r2SCAN run on titanium(IV) selenide in Fd-3m finished: formation energy = -1.28 eV per atom
r2SCAN run on MgZrSc5Sn in Amm2 finished: formation energy = -0.22 eV per atom
PET-OMat-S (machine-learned potential) run on W2HfTiSi2Ge6 in C2 finished: formation energy = -0.20 eV per atom
HSE06 run on Y2RhNiAl in Imm2 (remark: doubtful: it includes the strain energy of another functional's geometry) finished: formation energy = -0.82 eV per atom